Lu$_3$Y$_3$Th$_2$Rh$_8$ in Pm$\bar{3}$m, No. 221 by r2SCAN+rVV10 → magnetic moment 0.00 μB/atom
AcAlSi in P-6m2 by r2SCAN → magnetic moment 0.00 μB/atom
Ti$_2$Rh in I4/mmm, No. 139 by PBE → magnetic moment 0.00 μB/atom
TlBi$_2$O$_2$Cl$_5$ in C222$_1$, No. 20 by HSE06+D3 → magnetic moment 0.00 μB/atom
MgZn$_2$N$_2$ in Pmma, No. 51 by r2SCAN → magnetic moment 0.00 μB/atom
RbGaH$_2$ in Pnma, No. 62 by r2SCAN → magnetic moment 0.00 μB/atom
ZnGa$_2$I$_4$ in P2$_1$, No. 4 by r2SCAN+rVV10 → magnetic moment 0.00 μB/atom
Li$_3$LaSb$_2$ in P$\bar{3}$m1, No. 164 by r2SCAN → magnetic moment 0.00 μB/atom
La$_2$AuO$_2$ in I4/mmm, No. 139 by r2SCAN+rVV10 → magnetic moment 0.00 μB/atom
TlGeCl$_2$F in P2$_1$/m, No. 11 by optB86b-vdW → magnetic moment 0.00 μB/atom
Cs$_2$SnO$_3$ in Cmcm, No. 63 by r2SCAN → magnetic moment 0.00 μB/atom
Ba$_2$TeI$_2$ in P$\bar{3}$m1, No. 164 by r2SCAN+rVV10 → magnetic moment 0.00 μB/atom